Computed values

[DFT (PBEsol)] Ni2InSb (Pmn21): formation energy from the elements = -0.19 eV atom⁻¹